We ran HSE06 hybrid DFT on Hf$_4$Se (#221) (remark: doubtful: it includes the strain energy of another functional's geometry) and found that its E$_{form}$ is -0.04 eV/atom.
When Mo2TaVSe8 (Pmm2) is calculated with r2SCAN+D3(BJ), the ρ is 7.033 g/cc, the average nearest-neighbor distance is 2.523 Å, the a-axis lattice constant is 3.344 Å, the lattice constant b is 12.80 Å, the unit-cell edge length c is 5.824 Å and the average nearest-neighbor distance at the 6-coordinate Ta site is 2.563 Å.
We ran HSE06+D3 on C$_3$H$_4$I$_2$O$_2$ (#14) (under 1.5 GPa) and found that its longest I–X distance (X = first-shell neighbor) is 2.133 Å and its volumetric strain is -12.40 %.
We ran BEEF-vdW on HfSTe (#39) and found that its calculated E$_{gap}$ is 0.00 eV.
We ran vdW-DF2 on ordered Si$_{0.5}$Ge$_{0.5}$O$_2$ (#82) and found that its E$_{form}$ is -2.29 eV/atom.
When Ni2Co3In3 (P-62m) is calculated with r2SCAN meta-GGA, the ρ is 8.714 g/cc, the average nearest-neighbor distance is 2.507 Å, the a-axis lattice constant is 5.995 Å, the unit-cell edge length c is 3.910 Å and the average nearest-neighbor distance at the 9-coordinate Ni site is 2.611 Å.
We ran MACE-MPA-0 (machine-learned potential) on NbNiSi (#74) and found that its atomic volume is 13.3 A^3/atom.
We ran SevenNet-l3i5+D3(BJ) (machine-learned potential) on C$_{16}$H$_{22}$Br$_6$F$_2$N$_2$Si (#2) and found that its isotropic shear modulus μ (Hill approximation) is 3.29 GPa, its modulus of elasticity (Hill average) is 8.95 GPa and its Voigt-Reuss-Hill Poisson ratio ν$_{VRH}$ is 0.359.
When La2Zn5Al3 (P-4m2) is calculated with r2SCAN meta-GGA (remark: doubtful), the DOS within ~0.2 eV of E$_F$ is 0.366 states/eV per atom.
We ran r2SCAN meta-GGA on Pb4TaNbO9 (P3c1) and found that its effective mass of electrons is 0.76 m_e.
When Ca$_8$Pd (#225) is calculated with HISS, the calculated E$_{gap}$ is 0.00 eV.
When GaSbSe (#8) is calculated with HSE06 hybrid DFT (remark: doubtful), the effective mass of electrons is 0.54 m_e.